cesium bromide (space group P63/mmc)
functional: DFT-r2SCAN
a-axis length: 5.017 Å
cell length c: 8.894 Å
mass density: 3.645 g cm⁻³
mean nearest-neighbor separation: 3.652 Å
average distance between Cs and its 6 nearest neighbours: 3.652 Å
lab value: CsBr (CsCl structure, Pm-3m): density = 4.45 g/cm³ (293 K, X-ray)

AgHg2GaTe4 (space group I-42m)
functional: optPBE-vdW
ΔHf: -0.16 eV atom⁻¹

Ga (space group Cmcm), at 12 GPa
functional: DFT-HSE06
remark: doubtful: it relaxed to a cell whose proportions differ from the given one's by over 8%
calculated electronic band gap: 0.00 eV
lab value: Ga (Cmce) at ambient pressure: band gap = 0 eV (a metal, no gap)

InGaTe (space group P3m1), +1% strain applied along the [0001] axis
functional: HISS+SOC
calculated electronic band gap: 0.00 eV

CuAuMnGeSe4 (space group I-4)
functional: DFT (LDA)
remark: doubtful: it includes the strain energy of another functional's geometry
Cu2MnGeSe4–Au2MnGeSe4 mixing energy (I-42m endmembers as reference): -1.462 meV atom⁻¹

Ga2NAs (space group P3m1), under biaxial strain of -1% in the (0001) plane
functional: DFT-PBEsol
resistivity ρ at 300 K: 36.6 micro-ohm cm

RbLiCl2 (space group P4/nmm)
functional: DFT-HSE06
calculated electronic band gap: 6.08 eV

zinc-blende CdS (space group F-43m), +2% uniaxial strain along [001]
functional: DFT-r2SCAN
lowest zone-center optical phonon frequency (negative if imaginary): 224.7 cm^-1
κl,avg (300 K): 15.38 W/m·K
κL (⊥ c, 300 K): 15.21 W/m·K
κL,c(300 K): 15.72 W/m·K
isotopically pure lattice thermal conductivity κ_pure at 300 K, averaged over x, y and z: 16.21 W/m·K
lab value: unstrained CdS (greenockite, P63mc): thermal conductivity = 14 W/(m K) (in the basal plane), thermal conductivity = 16 W/(m K) (along c); unstrained CdS (wurtzite, P63mc): thermal conductivity = 0.16 W/(cm K), or 16 W/(m K) (298 K)

Ga3AlAs2Sb2 (space group R3m)
functional: DFT-r2SCAN
ΔHf: -0.32 eV atom⁻¹

RbNaZrF6 (space group P312)
functional: DFT-r2SCAN
mass density: 3.036 g cm⁻³
mean nearest-neighbor separation: 2.140 Å
a-axis length: 5.847 Å
cell length c: 5.794 Å
average Na-site bond length (6 nearest neighbors): 2.294 Å

TaNbV4 (space group F-43m)
functional: MACE-MPA-0 (machine-learned potential)
B0: 205 GPa

TiNbCo4Al2 (space group Pmm2)
functional: SevenNet-l3i5 (machine-learned potential)
V/N: 13.0 A^3/atom

MgZn5S2Se4 (space group Cm)
functional: DFT-r2SCAN
lowest zone-center optical phonon frequency (negative if imaginary): 50.29 cm^-1
mean electronic dielectric constant ε∞: 5.654
polarization-averaged long-wavelength refractive index: 2.378

Zr3TaSi4 (space group Pm)
functional: DFT-r2SCAN
mass density: 6.950 g cm⁻³
mean nearest-neighbor separation: 2.568 Å
a-axis length: 5.232 Å
b lattice parameter: 3.778 Å
cell length c: 6.854 Å
angle between the a and c axes of the conventional cell: 90.73 degrees

HfTi2GeO8 (space group Pmmm)
functional: r²SCAN-L
V/N: 10.8 A^3/atom

magnesium oxide (space group Fm-3m), +4.5% shear deformation between [001] and [110]
functional: r²SCAN+D3(BJ)
ε(0): 9.4
lab value: unstrained MgO (Fm-3m): static permittivity = 9.8 (bulk)